Calculated properties

When wurtzite GaN with Li on 2.08% of the cation sites and Zr on 4.17% of the cation sites (stress-free, one quasi-random Ga45Zr2LiN48 cell) is calculated with HSE06 hybrid DFT (remark: not checked against measurements), the electromechanical coupling kt² is 2.4 %. We ran r2SCAN meta-GGA on an O atom (bonded to 1 In and 2 Ga; 3.59 Å from the defect) at interstitial H (charge -1; as a hydroxyl; nearest metals Ga at 2.3 Å, Zn at 2.6 Å, Ga at 2.7 Å, Ga at 3.0 Å and In at 3.6 Å) in amorphous InGaZnO4 of low density (5.24 g/cm³) (remark: such values missed their lab check; a learned potential made the glass; metals trap two of the electrons, and in HSE06 such forms are almost never as stable as charge +1) and found that its quadrupole coupling C_Q of ¹⁷O is 4.96 MHz and its field-gradient asymmetry η is 0.50. We ran optB88-vdW//rev-vdW-DF2 on NH2 adlayer/ε-TaN(10-11) (N-terminated) (slab cell with a surface area of 1.12 nm²) (remark: not checked against measurements) and found that its mean formation energy per adsorbate (0.9 per nm², against NH3(g) and H2(g)) is -2.02 eV, its mean formation energy per adsorbate (3.6 per nm², against NH3(g) and H2(g)) is -1.98 eV, its mean formation energy per adsorbate (7.1 per nm², against NH3(g) and H2(g)) is -1.54 eV, its mean formation energy per adsorbate (8.9 per nm², against NH3(g) and H2(g)) is -1.29 eV, its mean formation energy per adsorbate (9.8 per nm², against NH3(g) and H2(g)) is -1.15 eV and its mean formation energy per adsorbate (10.7 per nm², against NH3(g) and H2(g)) is -1.00 eV. We ran HSE06 hybrid DFT on a trivalent silicon defect bonded to three oxygen atoms near the SiO2/Si(110) interface in model 2 (3.5 Å deep in a-SiO2, measured from interface 1) (remark: one site in one model; not converged with the cell's size; this method missed its lab check) and found that its transition level above valence band of Si (+1/0) is 0.70 eV, its transition level below conduction band of Si (+1/0) is 0.42 eV, its transition level above valence band of amorphous SiO2 (+1/0) is 4.37 eV and its transition level below conduction band of amorphous SiO2 (+1/0) is 3.11 eV.